r2SCAN+rVV10 gives the band of the Sn-O stretch of O bonded to Mo and two Sn (3 modes per cell) at the reacting site after the step MoO2Cl2 → MoO2Cl* + Cl* on clean rutile SnO$_{2}$(110) (cell area 1.3 nm²) (remark: such values missed their lab check in r2SCAN+rVV10; the product may have lower forms; less sure, as it couples to atoms that were held) an intensity-weighted average harmonic wavenumber of 485 cm^-1.
r2SCAN with semicore states gives an O atom (bonded to 1 In, 1 Ga and 2 Zn at 1.96 to 2.11 Å) in In-Ga-Zn oxide (amorphous, 1:2:1 metal atomic ratio) (defect-free, melt-quenched sample 8) (remark: such values missed their lab check; a learned potential made the glass) a nuclear quadrupole coupling constant C_Q of ¹⁷O of -1.09 MHz.
r²SCAN gives interstitial F in tetragonal Nb$_{4}$N$_{3}$ (I4/mmm, no. 139) (minimum-energy configuration, F_N plus kicked-out N, F coordination 6 Nb + 6 N, off-lattice host N, F$_{2}$(g) as the F reservoir) (remark: not checked against measurements; the lowest interstitial has a host atom off its site, which may take a high barrier to reach) an E$_{sol}$ (no ZPE) of -1.15 eV and a ZPE-corrected solution energy of -1.14 eV.
harmonic transition-state theory on optB88-vdW//rev-vdW-DF2 gives Cl loss from adsorbed SiHCl$_{3}$ to give SiHCl$_{2}$* and Cl* on the Co/Si termination of CoSi(100) after preadsorption of 3.4 CO/nm² (surface cell area 1.17 nm²) (remark: the same calculation in rev-vdW-DF2 missed its lab check on clean surfaces' barriers; only an estimate, as no saddle converged) a log10 of the backward rate constant in site⁻¹ s⁻¹ at 300 °C and unit coverages of 7.8 and a log10 of the reactive sticking coefficient at 300 °C, neglecting site blocking by the layer of 0.0.
rev-vdW-DF2 gives an ordered monolayer of the carboxylic acid C12H24O3 (R-COOH → RCOO* + H*, R = 11-hydroxyundecyl, H* on a surface anion) on unfunctionalized Cu$_{2}$O(111) (coverage 4.84 molecules nm⁻², 3 per surface cell) (remark: a non-stoichiometric surface may be more stable; not every molecule is bonded to the surface; protons moved, so the layer isn't quite the equation's product; includes a rearrangement of the surface) an average number of bonds anchoring the adsorbate to the surface of 0.67 per molecule and a bond length ⟨r(O_mol–Cu_surf)⟩ of 1.85 Å.
r2SCAN with HSE06 band edges predicts that interstitial Pd in tetragonal hafnium silicate (I4$_{1}$/amd, no. 141) (remark: a lower state may be missing) has a zero-phonon energy for electron capture at a centre of charge +1 of 3.81 eV, a relaxation energy E$_{rel}$ (electron capture, initial charge +1) of 1.20 eV, an avg. phonon energy (e⁻ capture at q = +1) of 68 meV, a Huang–Rhys factor (lower bound) for electron capture in the +1 charge state of 17.7, a classical activation energy for non-radiative electron capture by a centre of charge +1 of 1.41 eV and a 300 K emission peak width (FWHM) for capture of a CBM electron by the +1 charge state of 0.72 eV.
LAK on r2SCAN geometries predicts that a hydroxyl's H at an O vacancy holding two H (charge +2) in In-Ga-Zn oxide (amorphous, 3:2:1 metal atomic ratio) (remark: such values missed their lab check, which had only other elements; a learned potential made the glass) has a ²H quadrupole coupling e²qQ/h (C_Q), average magnitude over 8 sites of 0.223 MHz, a smallest ²H NMR quadrupolar coupling magnitude C_Q in a set of 8 sites of 0.092 MHz, a maximum magnitude of the ²H quadrupolar coupling constant C_Q over 8 sites of 0.301 MHz, a 1σ dispersion in the magnitude of C_Q (e²qQ/h) for ²H over 8 sites of 0.071 MHz, a mean magnitude of the ²H quadrupolar coupling constant C_Q over the 3 sites whose O is bonded to 2 In and 1 Ga of 0.220 MHz and a mean magnitude of the ²H quadrupolar coupling constant C_Q over the 4 sites whose O is bonded to 1 In and 1 Ga of 0.259 MHz.
rev-vdW-DF2 gives the surface step BH$_{2}$OC(CF$_{3}$)(CHC(CF$_{3}$)(O))* → BHOC(CF$_{3}$)(CHC(CF$_{3}$)(O))* + H* on the Cu(111) surface a ΔE$_{ZPE}$‡ for the forward reaction of -0.16 eV.
r²SCAN predicts that an O atom (bonded to 3 Zn; to 1 In and 3 Zn without the defect; 2.26 Å from the defect) at an O vacancy (charge +2; the missing O was bonded to 1 In and 2 Zn; nearest metals Zn at 2.0 Å, In at 2.1 Å, Zn at 2.4 Å, Zn at 3.4 Å and Zn at 3.4 Å) in amorphous indium zinc oxide with an atomic In:Zn ratio of 1:1 (remark: not checked against measurements; a learned potential made the glass; includes a lasting rearrangement of the glass; without the cell's charged background, about 0.2 eV higher per unit of positive charge; with the core hole its sign may differ) has an initial-state O 1s core-level binding energy shift relative to the O average in the defect-free film of -0.04 eV and an O 1s binding energy shift without final-state effects, relative to the same atom in the absence of the defect of 0.15 eV.
TASK predicts that interstitial Cu near the interface of HfO2/SiO2 on Si(001) (model 2) (2.4 Å into the amorphous SiO2 from interface 3, the second interface of SiO2 with HfO2, bonded to 2 O at charge +1) (remark: one site in one model; shallow levels aren't counted) has an equilibrium charge state for any Fermi level position in the Si gap of 1 e.
r2SCAN+rVV10 predicts that a single copper adatom at an A-type step, with its square microfacet, on Zr(0001) (remark: this method missed its lab check on barriers; the slab's magnetism may be an artefact) has an energy barrier for adatom hops across the upper terrace of 0.072 eV, an energy barrier for hops parallel to the step, at its lower edge of 0.398 eV, a barrier for adatom descent by rolling over the step edge, from the upper-edge site of 0.681 eV, a saddle-point energy for hopping down the step relative to the terrace-diffusion saddle point of 0.682 eV, an E$_{ex}$ for descent of the step (from the upper edge) of 0.351 eV and an Ehrlich–Schwöbel barrier via atomic exchange (saddle-point energy at the step minus that on the terrace) of 0.351 eV.
rev-vdW-DF2//r2SCAN+rVV10 predicts that HBr adsorbed on As-S dimer-terminated GaAs(100)-(2×2) (adsorbed as the whole molecule, 0.78 per square nanometre) (remark: not checked against measurements) has an E$_{ads}$ (negative for stable adsorption) of -0.39 eV.